Calculated properties

We ran HSE06 + SOC on p-type conduction in Sb2SeS2 (space group R-3m) and found that its thermopower S with 1e+18 carriers/cm³ at 600 K is 687 uV/K, its thermopower S with 1e+19 carriers/cm³ at 600 K is 492 uV/K, its thermopower S with 1e+20 carriers/cm³ at 600 K is 298 uV/K and its thermopower S with 1e+21 carriers/cm³ at 600 K is 123 uV/K.
We ran HSE06 + SOC on p-type conduction in LuKS2 (space group R-3m) and found that its thermopower S with 1e+18 carriers/cm³ at 600 K is 609 uV/K, its thermopower S with 1e+19 carriers/cm³ at 600 K is 413 uV/K, its thermopower S with 1e+20 carriers/cm³ at 600 K is 230 uV/K and its thermopower S with 1e+21 carriers/cm³ at 600 K is 87 uV/K.
We ran r2SCAN + SOC on p-type conduction in Cs3BAs2 (space group C2/c) and found that its thermopower S with 1e+18 carriers/cm³ at 600 K is 756 uV/K, its thermopower S with 1e+19 carriers/cm³ at 600 K is 557 uV/K, its thermopower S with 1e+20 carriers/cm³ at 600 K is 359 uV/K and its thermopower S with 1e+21 carriers/cm³ at 600 K is 163 uV/K.
We ran r2SCAN + SOC on CB electrons in TiS (space group P-6m2) (remark: The undoped crystal's own electrons and holes change the coefficient by 10 μV/K or more up to 10²¹ per cm³ at 300 K, up to 10²¹ at 600 K and up to 10²¹ at 900 K, and the second set's often at heavier doping and lower temperature too. Those values, of which some even have their sign reversed, hang on the overlap, and on giving electrons and holes the same relaxation time. r2SCAN can close a real gap. HSE06 gives these bands no gap) and found that its thermopower S with 1e+18 carriers/cm³ at 600 K is 28 uV/K, its thermopower S with 1e+19 carriers/cm³ at 600 K is 27 uV/K, its thermopower S with 1e+20 carriers/cm³ at 600 K is 24 uV/K and its thermopower S with 1e+21 carriers/cm³ at 600 K is -15 uV/K.
When p-type conduction in NiSrC2 (space group Amm2) is calculated with HSE06 + SOC, the thermopower S with 1e+18 carriers/cm³ at 600 K is 325 uV/K, the thermopower S with 1e+19 carriers/cm³ at 600 K is 388 uV/K, the thermopower S with 1e+20 carriers/cm³ at 600 K is 214 uV/K and the thermopower S with 1e+21 carriers/cm³ at 600 K is 89 uV/K.
We ran r2SCAN + SOC on p-type conduction in SnBa3P3 (space group P21/c) (remark: The undoped crystal's own electrons and holes change the coefficient by 10 μV/K or more up to 10¹⁸ per cm³ at 900 K, and the second set's often at heavier doping and lower temperature too. Those values hang on the gap, and on giving electrons and holes the same relaxation time. r2SCAN usually makes a gap too narrow. HSE06 gives these bands a gap of 1.37 eV) and found that its thermopower S with 1e+18 carriers/cm³ at 600 K is 597 uV/K, its thermopower S with 1e+19 carriers/cm³ at 600 K is 400 uV/K, its thermopower S with 1e+20 carriers/cm³ at 600 K is 210 uV/K and its thermopower S with 1e+21 carriers/cm³ at 600 K is 53 uV/K.
When p-type conduction in In4CdAs4S (space group R3m) is calculated with r2SCAN + SOC (remark: The undoped crystal's own electrons and holes change the coefficient by 10 μV/K or more up to 10¹⁸ per cm³ at 300 K, up to 10¹⁹ at 600 K and up to 10²⁰ at 900 K, and the second set's often at heavier doping and lower temperature too. Those values, of which some even have their sign reversed, hang on the gap, and on giving electrons and holes the same relaxation time. r2SCAN usually makes a gap too narrow. HSE06 gives these bands a gap of 0.39 eV), the thermopower S with 1e+18 carriers/cm³ at 600 K is -84 uV/K, the thermopower S with 1e+19 carriers/cm³ at 600 K is 178 uV/K, the thermopower S with 1e+20 carriers/cm³ at 600 K is 135 uV/K and the thermopower S with 1e+21 carriers/cm³ at 600 K is 57 uV/K.
When CB electrons in CdSr2TeO6 (space group P21/c) is calculated with r2SCAN + SOC, the thermopower S with 1e+18 carriers/cm³ at 600 K is -470 uV/K, the thermopower S with 1e+19 carriers/cm³ at 600 K is -276 uV/K and the thermopower S with 1e+20 carriers/cm³ at 600 K is -108 uV/K.
We ran r2SCAN + SOC on p-type conduction in ordered Ga0.5Al0.5Sb (space group I-42d) (remark: The undoped crystal's own electrons and holes change the coefficient by 10 μV/K or more up to 10¹⁸ per cm³ at 900 K, and the second set's often at heavier doping and lower temperature too. Those values hang on the gap, and on giving electrons and holes the same relaxation time. r2SCAN usually makes a gap too narrow. HSE06 gives these bands a gap of 1.23 eV) and found that its thermopower S with 1e+18 carriers/cm³ at 600 K is 507 uV/K, its thermopower S with 1e+19 carriers/cm³ at 600 K is 312 uV/K, its thermopower S with 1e+20 carriers/cm³ at 600 K is 142 uV/K and its thermopower S with 1e+21 carriers/cm³ at 600 K is 54 uV/K.
When p-type conduction in SnMg6O8 (space group Fm-3m) is calculated with HSE06 + SOC, the thermopower S with 1e+18 carriers/cm³ at 600 K is 802 uV/K, the thermopower S with 1e+19 carriers/cm³ at 600 K is 604 uV/K, the thermopower S with 1e+20 carriers/cm³ at 600 K is 405 uV/K and the thermopower S with 1e+21 carriers/cm³ at 600 K is 206 uV/K.
When electrons in ZnSe2O5 (space group Pbcn) is calculated with r2SCAN + SOC, the thermopower S with 1e+18 carriers/cm³ at 600 K is -647 uV/K, the thermopower S with 1e+19 carriers/cm³ at 600 K is -449 uV/K, the thermopower S with 1e+20 carriers/cm³ at 600 K is -255 uV/K and the thermopower S with 1e+21 carriers/cm³ at 600 K is -91 uV/K.
When CB electrons in TbBa2SbO6 (space group Fm-3m) is calculated with r2SCAN + SOC, the thermopower S with 1e+18 carriers/cm³ at 600 K is -486 uV/K, the thermopower S with 1e+19 carriers/cm³ at 600 K is -293 uV/K, the thermopower S with 1e+20 carriers/cm³ at 600 K is -148 uV/K and the thermopower S with 1e+21 carriers/cm³ at 600 K is -73 uV/K.
When p-type conduction in ordered AlSb0.5P0.5 (space group I-42d) is calculated with HSE06 + SOC, the thermopower S with 1e+18 carriers/cm³ at 600 K is 614 uV/K, the thermopower S with 1e+19 carriers/cm³ at 600 K is 419 uV/K, the thermopower S with 1e+20 carriers/cm³ at 600 K is 240 uV/K and the thermopower S with 1e+21 carriers/cm³ at 600 K is 102 uV/K.
We ran r2SCAN + SOC on electrons in NaClO4·2H2O (space group P-1) and found that its thermopower S with 1e+18 carriers/cm³ at 600 K is -514 uV/K, its thermopower S with 1e+19 carriers/cm³ at 600 K is -318 uV/K and its thermopower S with 1e+20 carriers/cm³ at 600 K is -139 uV/K.
We ran r2SCAN + SOC on CB electrons in Bi2Te3 (space group R3m) (remark: The undoped crystal's own electrons and holes change the coefficient by 10 μV/K or more up to 10¹⁸ per cm³ at 300 K, up to 10¹⁹ at 600 K and up to 10²⁰ at 900 K, and the second set's often at heavier doping and lower temperature too. Those values hang on the gap, and on giving electrons and holes the same relaxation time. r2SCAN usually makes a gap too narrow. HSE06 gives these bands a gap of 0.25 eV) and found that its thermopower S with 1e+18 carriers/cm³ at 600 K is -94 uV/K, its thermopower S with 1e+19 carriers/cm³ at 600 K is -172 uV/K and its thermopower S with 1e+20 carriers/cm³ at 600 K is -117 uV/K.
We ran r2SCAN + SOC on electrons in Ag2HfAs2O6 (space group C2/m) and found that its thermopower S with 1e+18 carriers/cm³ at 600 K is -510 uV/K, its thermopower S with 1e+19 carriers/cm³ at 600 K is -314 uV/K, its thermopower S with 1e+20 carriers/cm³ at 600 K is -138 uV/K and its thermopower S with 1e+21 carriers/cm³ at 600 K is -46 uV/K.
When p-type conduction in MgAgAs-type PbAuY is calculated with r2SCAN + SOC (remark: The undoped crystal's own electrons and holes change the coefficient by 10 μV/K or more up to 10²⁰ per cm³ at 300 K, up to 10²⁰ at 600 K and up to 10²⁰ at 900 K, and the second set's often at heavier doping and lower temperature too. Those values, of which some even have their sign reversed, hang on the overlap, and on giving electrons and holes the same relaxation time. r2SCAN can close a real gap. HSE06 gives these bands no gap), the thermopower S with 1e+18 carriers/cm³ at 600 K is -38 uV/K, the thermopower S with 1e+19 carriers/cm³ at 600 K is -33 uV/K, the thermopower S with 1e+20 carriers/cm³ at 600 K is 13 uV/K and the thermopower S with 1e+21 carriers/cm³ at 600 K is 41 uV/K.
We ran r2SCAN + SOC on p-type conduction in Al5C3N (space group P63/mmc) and found that its thermopower S with 1e+18 carriers/cm³ at 600 K is 734 uV/K, its thermopower S with 1e+19 carriers/cm³ at 600 K is 536 uV/K, its thermopower S with 1e+20 carriers/cm³ at 600 K is 339 uV/K and its thermopower S with 1e+21 carriers/cm³ at 600 K is 158 uV/K.
When p-type conduction in ordered Hg0.25Cd0.75O (space group Pmn21) is calculated with r2SCAN + SOC (remark: The undoped crystal's own electrons and holes change the coefficient by 10 μV/K or more up to 10²⁰ per cm³ at 300 K, up to 10²⁰ at 600 K and up to 10²¹ at 900 K, and the second set's often at heavier doping and lower temperature too. Those values, of which some even have their sign reversed, hang on the gap, and on giving electrons and holes the same relaxation time. r2SCAN usually makes a gap too narrow. HSE06 gives these bands a gap of 0.56 eV), the thermopower S with 1e+18 carriers/cm³ at 600 K is -68 uV/K, the thermopower S with 1e+19 carriers/cm³ at 600 K is -55 uV/K, the thermopower S with 1e+20 carriers/cm³ at 600 K is 103 uV/K and the thermopower S with 1e+21 carriers/cm³ at 600 K is 134 uV/K.
We ran r2SCAN + SOC on p-type conduction in CuCsS4 (space group P212121) (remark: The holes are so heavy that they may hop rather than move in bands, which the calculation assumes) and found that its thermopower S with 1e+18 carriers/cm³ at 600 K is 806 uV/K, its thermopower S with 1e+19 carriers/cm³ at 600 K is 608 uV/K, its thermopower S with 1e+20 carriers/cm³ at 600 K is 409 uV/K and its thermopower S with 1e+21 carriers/cm³ at 600 K is 211 uV/K.
When electrons in Ba2CaSnS4 (space group P2/m) is calculated with r2SCAN + SOC, the thermopower S with 1e+18 carriers/cm³ at 600 K is -599 uV/K, the thermopower S with 1e+19 carriers/cm³ at 600 K is -402 uV/K, the thermopower S with 1e+20 carriers/cm³ at 600 K is -214 uV/K and the thermopower S with 1e+21 carriers/cm³ at 600 K is -73 uV/K.
We ran HSE06 + SOC on holes in KSb(PO4)2 (space group R-3) and found that its thermopower S with 1e+18 carriers/cm³ at 600 K is 804 uV/K, its thermopower S with 1e+19 carriers/cm³ at 600 K is 606 uV/K, its thermopower S with 1e+20 carriers/cm³ at 600 K is 408 uV/K and its thermopower S with 1e+21 carriers/cm³ at 600 K is 213 uV/K.
When p-type conduction in Sn3Ti7O20 (space group Cmmm) is calculated with r2SCAN + SOC, the thermopower S with 1e+18 carriers/cm³ at 600 K is 657 uV/K, the thermopower S with 1e+19 carriers/cm³ at 600 K is 459 uV/K, the thermopower S with 1e+20 carriers/cm³ at 600 K is 266 uV/K and the thermopower S with 1e+21 carriers/cm³ at 600 K is 101 uV/K.
We ran r2SCAN + SOC on CB electrons in Sb2S3 (space group P21/c) and found that its thermopower S with 1e+18 carriers/cm³ at 600 K is -630 uV/K, its thermopower S with 1e+19 carriers/cm³ at 600 K is -433 uV/K, its thermopower S with 1e+20 carriers/cm³ at 600 K is -246 uV/K and its thermopower S with 1e+21 carriers/cm³ at 600 K is -106 uV/K.